Calculated properties

r²SCAN gives Ar segregant at the Al-terminated Mo(110)/α-Al2O3(0001) coincidence interface (preferred site, area per solute 0.77 nm², surface cell ratio 11:4, relative rotation 7.1°, residual Al2O3 strain 2.4% / -3.9%) (remark: an idealized interface, with no sites tried inside the Al2O3; a lower, rearranged form isn't counted) a distance between the argon solute and its closest molybdenum neighbor of 2.41 angstrom, a distance between the argon solute and its closest oxygen neighbor of 2.46 angstrom, a distance between the argon solute and its closest aluminum neighbor of 2.55 angstrom, a Bader charge on the Ar solute atom of -0.18 e and an atomic volume of the Ar solute (Voronoi) of 16.2 Å3.